{"compound": "Ti3SrO7", "space_group": "P2_1/m, no. 11", "method": "r2SCAN", "calculated electronic band gap [eV]": 3.4}